Simulation summary

r2SCAN gives an O atom (neighbours Ga at 1.83 Å (which has 3 O), Ga at 1.88 Å (4 O), Zn at 2.09 Å (4 O); 2.86 Å from the defect) at an O vacancy (charge +1; the missing O was bonded to 1 Ga and 2 Zn; nearest metals Ga at 1.7 Å, Zn at 1.9 Å, Zn at 2.8 Å, Ga at 3.3 Å and Zn at 3.4 Å) in amorphous InGaZnO_x (In/Ga/Zn molar ratio 1/1/4) (remark: not checked against measurements; a learned potential made the glass; this form is never the stable one in HSE06) an isotropic ¹⁷O hyperfine coupling of -36.7 MHz, a principal ¹⁷O hyperfine value (smallest in size) of -19.3 MHz, a principal ¹⁷O hyperfine value (middle in size) of -19.9 MHz and a principal ¹⁷O hyperfine value (largest in size) of -70.8 MHz.
r2SCAN predicts that an O atom (neighbours Ga at 1.80 Å (which has 4 O), Zn at 1.93 Å (4 O), In at 2.15 Å (4 O); 3.04 Å from the defect) at an O vacancy (charge +1; the missing O was bonded to 2 In, 1 Ga and 1 Zn; nearest metals In at 2.0 Å, Zn at 2.2 Å, Ga at 2.3 Å, In at 2.8 Å and Zn at 3.2 Å) in InGaZnO4 in the amorphous phase (remark: not checked against measurements; a learned potential made the glass; it may ionize in a larger cell; this form is never the stable one in HSE06) has an isotropic ¹⁷O hyperfine coupling of -72.4 MHz, a principal ¹⁷O hyperfine value (smallest in size) of -62.5 MHz, a principal ¹⁷O hyperfine value (middle in size) of -62.8 MHz and a principal ¹⁷O hyperfine value (largest in size) of -91.9 MHz.
LAK on r2SCAN geometries gives an O atom (neighbours Ga at 1.89 Å (which has 4 O), Ga at 1.94 Å (3 O), In at 2.23 Å (5 O), In at 2.24 Å (6 O); 2.74 Å from the defect) at an O vacancy (charge +1; the missing O was bonded to 3 Ga; nearest metals Ga at 1.8 Å, Ga at 2.3 Å, Ga at 2.7 Å, Ga at 2.9 Å and Ga at 3.0 Å) in amorphous oxide of In and Ga in the atomic ratio 1:2 (remark: not checked against measurements; a learned potential made the glass; it may ionize in a larger cell; this form is never the stable one in HSE06) an isotropic ¹⁷O hyperfine coupling of -70.2 MHz, a principal ¹⁷O hyperfine value (smallest in size) of -62.3 MHz, a principal ¹⁷O hyperfine value (middle in size) of -62.4 MHz and a principal ¹⁷O hyperfine value (largest in size) of -85.8 MHz.
LAK on r2SCAN geometries predicts that an O atom (neighbours Zn at 1.97 Å (which has 3 O), In at 2.12 Å (5 O), Zn at 2.14 Å (5 O), Zn at 2.14 Å (4 O); 2.59 Å from the defect) at interstitial H (charge 0; as H on metal; nearest metals Zn at 1.7 Å, Zn at 1.7 Å, In at 3.0 Å, Ga at 3.3 Å and Zn at 3.7 Å) in amorphous InGaZnO_x (In/Ga/Zn molar ratio 5/1/6) (remark: a learned potential made the glass; the structure isn't a minimum in HSE06; this form is never the stable one in HSE06) has an isotropic ¹⁷O hyperfine coupling of -38.0 MHz, a principal ¹⁷O hyperfine value (smallest in size) of -15.2 MHz, a principal ¹⁷O hyperfine value (middle in size) of -15.6 MHz and a principal ¹⁷O hyperfine value (largest in size) of -83.2 MHz.
HSE06 on r2SCAN geometries gives an O atom (neighbours Ga at 1.88 Å (which has 3 O), Zn at 2.06 Å (4 O), Zn at 2.09 Å (4 O), In at 2.30 Å (5 O); 2.35 Å from the defect) at an O vacancy (charge +1; the missing O was bonded to 1 In, 1 Ga and 1 Zn; nearest metals Ga at 1.7 Å, In at 1.9 Å, Zn at 2.0 Å, Ga at 3.2 Å and Zn at 3.5 Å) in amorphous InGaZnO_x (In/Ga/Zn molar ratio 2/1/1) (remark: not checked against measurements; a learned potential made the glass; this form is never the stable one in HSE06) an isotropic ¹⁷O hyperfine coupling of -67.2 MHz, a principal ¹⁷O hyperfine value (smallest in size) of -53.9 MHz, a principal ¹⁷O hyperfine value (middle in size) of -54.2 MHz and a principal ¹⁷O hyperfine value (largest in size) of -93.6 MHz.
r2SCAN predicts that an O atom (neighbours Ga at 1.84 Å (which has 4 O), Ga at 1.89 Å (3 O), Ga at 1.91 Å (5 O); 3.19 Å from the defect) at an O vacancy (charge +1; the missing O was bonded to 1 Ga and 2 Zn; nearest metals Ga at 1.9 Å, Zn at 2.3 Å, Zn at 2.5 Å, Ga at 3.3 Å and Ga at 3.5 Å) in amorphous oxide of Ga and Zn in the atomic ratio 5:1 (remark: not checked against measurements; a learned potential made the glass; this form is never the stable one in HSE06) has an isotropic ¹⁷O hyperfine coupling of -61.2 MHz, a principal ¹⁷O hyperfine value (smallest in size) of -52.1 MHz, a principal ¹⁷O hyperfine value (middle in size) of -52.4 MHz and a principal ¹⁷O hyperfine value (largest in size) of -79.0 MHz.
HSE06 on r2SCAN geometries gives an O atom (neighbours Ga at 1.83 Å (which has 4 O), Ga at 1.84 Å (3 O), Ga at 1.92 Å (5 O); 2.9 Å from the defect) at an O vacancy (charge +1; the missing O was bonded to 3 Ga; nearest metals Ga at 1.7 Å, Ga at 2.1 Å, Ga at 2.4 Å, Ga at 3.2 Å and Ga at 3.4 Å) in Ga2O3 in the amorphous phase (remark: not checked against measurements; a learned potential made the glass; this form is never the stable one in HSE06) an isotropic ¹⁷O hyperfine coupling of -88.0 MHz, a principal ¹⁷O hyperfine value (smallest in size) of -79.0 MHz, a principal ¹⁷O hyperfine value (middle in size) of -80.0 MHz and a principal ¹⁷O hyperfine value (largest in size) of -105 MHz.
LAK on r2SCAN geometries gives an O atom (neighbours Ga at 1.88 Å (which has 4 O), Ga at 2.00 Å (4 O), Ga at 2.01 Å (4 O); 1.76 Å from the defect) at an O vacancy holding one H (charge 0; as H on metal; the missing O was bonded to 3 Ga; nearest metals Ga at 1.7 Å, Ga at 1.9 Å, Ga at 2.2 Å, In at 3.1 Å and Ga at 3.4 Å) in amorphous oxide of In and Ga in the atomic ratio 1:5 (remark: not checked against measurements; a learned potential made the glass; this form is never the stable one in HSE06) an isotropic ¹⁷O hyperfine coupling of -109 MHz, a principal ¹⁷O hyperfine value (smallest in size) of -96.0 MHz, a principal ¹⁷O hyperfine value (middle in size) of -96.0 MHz and a principal ¹⁷O hyperfine value (largest in size) of -134 MHz.
r2SCAN gives an O atom (neighbours Ga at 1.85 Å (which has 4 O), Zn at 1.94 Å (3 O), Zn at 2.02 Å (4 O), Zn at 2.09 Å (3 O); 2.77 Å from the defect) at an O vacancy (charge +1; the missing O was bonded to 4 Zn; nearest metals Zn at 1.9 Å, Zn at 1.9 Å, Zn at 2.1 Å, Zn at 2.8 Å and Ga at 3.3 Å) in amorphous oxide of Ga and Zn in the atomic ratio 1:1 (remark: not checked against measurements; a learned potential made the glass; this form is never the stable one in HSE06) an isotropic ¹⁷O hyperfine coupling of -76.0 MHz, a principal ¹⁷O hyperfine value (smallest in size) of -64.0 MHz, a principal ¹⁷O hyperfine value (middle in size) of -64.0 MHz and a principal ¹⁷O hyperfine value (largest in size) of -100 MHz.
LAK on r2SCAN geometries gives an O atom (neighbours Ga at 1.86 Å (which has 4 O), In at 2.12 Å (5 O), In at 2.13 Å (5 O); 2.89 Å from the defect) at an O vacancy (charge +1; the missing O was bonded to 2 In and 2 Zn; nearest metals Zn at 1.8 Å, In at 2.2 Å, In at 2.5 Å, Zn at 2.6 Å and Ga at 3.3 Å) in amorphous InGaZnO_x (In/Ga/Zn molar ratio 1/1/2) (remark: not checked against measurements; a learned potential made the glass; this form is never the stable one in HSE06) an isotropic ¹⁷O hyperfine coupling of -83.0 MHz, a principal ¹⁷O hyperfine value (smallest in size) of -71.0 MHz, a principal ¹⁷O hyperfine value (middle in size) of -71.0 MHz and a principal ¹⁷O hyperfine value (largest in size) of -106 MHz.
HSE06 on r2SCAN geometries gives an O atom (neighbours Zn at 1.89 Å (which has 2 O), Zn at 2.00 Å (4 O), Zn at 2.00 Å (4 O), Zn at 2.02 Å (4 O); 3.13 Å from the defect) at an O vacancy (charge +1; the missing O was bonded to 1 In and 3 Zn; nearest metals Zn at 1.9 Å, Zn at 2.5 Å, In at 2.5 Å, Zn at 2.7 Å and Zn at 3.0 Å) in amorphous oxide of In and Zn in the atomic ratio 1:2 (remark: not checked against measurements; a learned potential made the glass; this form is never the stable one in HSE06) an isotropic ¹⁷O hyperfine coupling of -30.8 MHz, a principal ¹⁷O hyperfine value (smallest in size) of -21.6 MHz, a principal ¹⁷O hyperfine value (middle in size) of -22.1 MHz and a principal ¹⁷O hyperfine value (largest in size) of -48.8 MHz.
r2SCAN gives an O atom (neighbours Ga at 1.82 Å (which has 3 O), Ga at 1.83 Å (4 O); 2.67 Å from the defect) at an O vacancy (charge +1; the missing O was bonded to 2 Ga and 1 Zn; nearest metals Ga at 1.6 Å, Ga at 1.9 Å, Zn at 2.1 Å, Zn at 3.8 Å and Ga at 3.8 Å) in amorphous InGaZnO_x (In/Ga/Zn molar ratio 1/3/2) (remark: not checked against measurements; a learned potential made the glass; this form is never the stable one in HSE06) an isotropic ¹⁷O hyperfine coupling of -46.5 MHz, a principal ¹⁷O hyperfine value (smallest in size) of -30.9 MHz, a principal ¹⁷O hyperfine value (middle in size) of -31.4 MHz and a principal ¹⁷O hyperfine value (largest in size) of -77.3 MHz.